Simulation summary

Crystal & Symmetry & Functional & Formation energy [eV per atom] \\
\hline
Bi2Ga2In7 & C2/m & r2SCAN & 0.1 \\
FeMnZr & Pm & r2SCAN & -0.1 \\